Simulation summary

Formula & Symmetry & Case & Method & Remark & Result \\
\hline
orthorhombic Si$_{2}$N$_{2}$O & Cmc2$_{1}$, #36 & F–B defect pair ($\mathrm{F_{O}}$–$\mathrm{B_{Si}}$), charge -1, spin 1/2, about C1 symmetry, nucleus: F with 1 Si at 1.69 Å, part of the defect, 1.69 Å from the atom with the most spin & HSE06 & this charge is never the stable one & integrated spin magnetization in the atom's Voronoi volume 0.116 electrons; net s-electron spin within the atom's projector augmented-wave sphere 0.006 electrons; p-orbital spin population in the atom's PAW sphere 0.073 electrons \\
Si & - & Ni–B defect pair ($\mathrm{Ni_{i}}$–$\mathrm{B_{Si}}$), charge 0, spin 1/2, about Cs symmetry, nucleus: B with 4 Si at 2.07 to 2.17 Å and 1 Ni at 2.10 Å, part of the defect, 2.1 Å from the atom with the most spin & r²SCAN on HSE06 geometries & another electronic state than HSE06's & integrated spin magnetization in the atom's Voronoi volume 0.009 electrons \\
C & Fd-3m & Ru on C's site, charge -1, spin 1/2, about C3v symmetry, nucleus: C with 4 C at 1.49 to 1.55 Å, 2.7 Å from the atom with the most spin, mean of 3 alike & r²SCAN on HSE06 geometries & - & integrated spin magnetization in the atom's Voronoi volume 0.017 electrons \\
zinc blende Si$_{0.5}$Ge$_{0.5}$ & - & P–P defect pair ($\mathrm{P_{Si}}$–$\mathrm{P_{Ge}}$), an ordered alloy, charge +1, spin 1/2, about C3v symmetry, nucleus: Si with 1 P at 2.30 Å and 3 Ge at 2.40 to 2.42 Å, 4.03 Å from the atom with the most spin, mean of 3 alike & r²SCAN on HSE06 geometries & - & integrated spin magnetization in the atom's Voronoi volume 0.016 electrons \\
monoclinic HfO$_{2}$ & - & Si–Sc defect pair ($\mathrm{Si_{Hf}}$–$\mathrm{Sc_{Hf}}$), charge 0, spin 1/2, about C1 symmetry, nucleus: Hf with 7 O at 2.03 to 2.25 Å, 2.21 Å from the atom with the most spin & PBEsol on HSE06 geometries & a lower, rearranged state exists & integrated spin magnetization in the atom's Voronoi volume -0.010 electrons \\
monoclinic ZrO2 & P21/c & Ta on Zr's site next to Y on Zr's site, charge +1, spin 1/2, about C1 symmetry, nucleus: Y with 7 O at 2.18 to 2.36 Å, part of the defect, 2.36 Å from the atom with the most spin & DD-PBE0 on HSE06 geometries & - & integrated spin magnetization in the atom's Voronoi volume -0.005 electrons \\
tetragonal SrTiO$_{3}$ & I4/mcm, #140 & Ti-site Ir, charge 0, spin 1/2, about C1 symmetry, nucleus: Ir with 6 O at 1.95 to 2.01 Å, part of the defect and with the most spin & HSE06 & some of the distortion may be the host's own & integrated spin magnetization in the atom's Voronoi volume 0.646 electrons; net s-electron spin within the atom's projector augmented-wave sphere 0.037 electrons; p-orbital spin population in the atom's PAW sphere 0.004 electrons; integrated d spin density inside the atomic PAW sphere 0.654 electrons \\
α-Al$_{2}$O$_{3}$ & - & Al-site vanadium, charge +1, spin 1/2, about C1 symmetry, nucleus: Al with 6 O at 1.85 to 1.96 Å, 3.28 Å from the atom with the most spin & DD-PBE0 on HSE06 geometries & - & integrated spin magnetization in the atom's Voronoi volume 0.003 electrons \\
4H-SiC & - & Mo interstitial, 4H polytype, charge +1, spin 1/2, about C3v symmetry, nucleus: Si with 4 C at 1.88 to 1.89 Å, 3.67 Å from the atom with the most spin, mean of 3 alike & PBEsol on HSE06 geometries & - & integrated spin magnetization in the atom's Voronoi volume 0.006 electrons \\
hafnon (HfSiO$_{4}$) & - & F–Al defect pair ($\mathrm{F_{O}}$–$\mathrm{Al_{Si}}$), charge -1, spin 1/2, about Cs symmetry, nucleus: Hf with 7 O at 2.14 to 2.32 Å and 1 F at 2.23 Å, with the most spin & HSE06 & this charge is never the stable one & integrated spin magnetization in the atom's Voronoi volume 0.672 electrons; net s-electron spin within the atom's projector augmented-wave sphere 0.002 electrons; p-orbital spin population in the atom's PAW sphere 0.004 electrons; integrated d spin density inside the atomic PAW sphere 0.660 electrons \\
hexagonal La$_{2}$O$_{3}$ & - & H–Hf defect pair ($\mathrm{H_{i}}$–$\mathrm{Hf_{La}}$), charge -1, spin 1/2, about Cs symmetry, nucleus: La with 7 O at 2.33 to 2.76 Å, 4.07 Å from the atom with the most spin, mean of 2 alike & r²SCAN on HSE06 geometries & a lower, rearranged state exists; the cell is far too small for this state & integrated spin magnetization in the atom's Voronoi volume 0.005 electrons \\
ZrSiO4 & I41/amd & F on O's site next to interstitial H, charge +1, spin 1/2, about C1 symmetry, nucleus: Si with 4 O at 1.60 to 1.73 Å, 3.11 Å from the atom with the most spin & PBEsol on HSE06 geometries & this charge is never the stable one & integrated spin magnetization in the atom's Voronoi volume 0.002 electrons \\
GaP & - & Ga-site Sb, charge -1, spin 1/2, about C3v symmetry, nucleus: Ga with 4 P at 2.36 Å, 8.34 Å from the atom with the most spin, mean of 3 alike & PBEsol on HSE06 geometries & - & integrated spin magnetization in the atom's Voronoi volume 0.007 electrons \\
GaAs & - & Sn–N defect pair ($\mathrm{Sn_{Ga}}$–$\mathrm{N_{As}}$), charge 0, spin 1/2, about C3v symmetry, nucleus: Ga with 4 As at 2.46 Å, 10.39 Å from the atom with the most spin, mean of 3 alike & HSE06 & - & integrated spin magnetization in the atom's Voronoi volume 0.006 electrons; net s-electron spin within the atom's projector augmented-wave sphere 0.002 electrons; p-orbital spin population in the atom's PAW sphere 0.003 electrons \\
cubic Y$_{2}$O$_{3}$ & Ia$\bar{3}$, #206 & Si–N defect pair ($\mathrm{Si_{Y}}$–$\mathrm{N_{O}}$), charge +3, spin 1/2, on the Y site with 6 O at a mean 2.28 Å, about C1 symmetry, nucleus: Y with 6 O at 2.17 to 2.66 Å, 3.48 Å from the atom with the most spin & PBEsol on HSE06 geometries & - & integrated spin magnetization in the atom's Voronoi volume 0.006 electrons \\
rutile TiO$_{2}$ & P4$_{2}$/mnm, #136 & Ti-site Ir, charge +1, spin 1, about D2h symmetry, nucleus: Ti with 6 O at 1.88 to 2.05 Å, 3.61 Å from the atom with the most spin, mean of 4 alike & PBEsol on HSE06 geometries & - & integrated spin magnetization in the atom's Voronoi volume 0.013 electrons \\
GaN & - & F–Mn defect pair ($\mathrm{F_{i}}$–$\mathrm{Mn_{Ga}}$), charge +2, spin 1/2, about Cs symmetry, nucleus: F with 2 Ga at 1.91 Å and 1 N at 2.04 Å, part of the defect, 3.1 Å from the atom with the most spin & HSE06 & may be spin-contaminated & integrated spin magnetization in the atom's Voronoi volume -0.056 electrons; net s-electron spin within the atom's projector augmented-wave sphere -0.003 electrons; p-orbital spin population in the atom's PAW sphere -0.049 electrons \\
Ge & - & substitutional Co atom, at the measured lattice, charge -2, spin 3/2, about Td symmetry, nucleus: Ge with 1 Co at 2.35 Å and 3 Ge at 2.45 Å, 2.35 Å from the atom with the most spin, mean of 4 alike & r²SCAN on HSE06 geometries & - & integrated spin magnetization in the atom's Voronoi volume 0.043 electrons \\
AlN & - & O–Ge defect pair ($\mathrm{O_{N}}$–$\mathrm{Ge_{Al}}$), charge +1, spin 1/2, about Cs symmetry, nucleus: Al with 4 N at 1.87 to 1.90 Å, 3.09 Å from the atom with the most spin, mean of 2 alike & r²SCAN on HSE06 geometries & this charge is never the stable one & integrated spin magnetization in the atom's Voronoi volume 0.011 electrons \\
alpha-quartz SiO$_{2}$ & - & Zr–C defect pair ($\mathrm{Zr_{Si}}$–$\mathrm{C_{Si}}$), charge -1, spin 1/2, about C1 symmetry, nucleus: Si with 4 O at 1.60 to 1.62 Å, 2.54 Å from the atom with the most spin & HSE06 & a lower, rearranged state exists & integrated spin magnetization in the atom's Voronoi volume 0.003 electrons; net s-electron spin within the atom's projector augmented-wave sphere 0.002 electrons; p-orbital spin population in the atom's PAW sphere 0.003 electrons \\
cassiterite (SnO$_{2}$) & - & N–Al defect pair ($\mathrm{N_{O}}$–$\mathrm{Al_{Sn}}$), charge -1, spin 1/2, about C2v symmetry, nucleus: Sn with 5 O at 2.07 to 2.09 Å and 1 N at 2.11 Å, 2.11 Å from the atom with the most spin, mean of 2 alike & r²SCAN on HSE06 geometries & - & integrated spin magnetization in the atom's Voronoi volume -0.006 electrons \\
beta-Si$_{3}$N$_{4}$ & - & Mg–B defect pair ($\mathrm{Mg_{Si}}$–$\mathrm{B_{Si}}$), charge 0, spin 1/2, about C1 symmetry, nucleus: Si with 4 N at 1.70 to 1.92 Å, 2.72 Å from the atom with the most spin & DD-PBE0 on HSE06 geometries & - & integrated spin magnetization in the atom's Voronoi volume 0.020 electrons \\